DFT results

## 2H-YCuO2 (space group P63/mmc)
DFT-r2SCAN results
total magnetic moment per atom: 0.00 μB/atom

## F18 Ga3 K4 Li3 Tl2 (space group #71)
DFT-r2SCAN results
volume per atom: 12.9 A^3/atom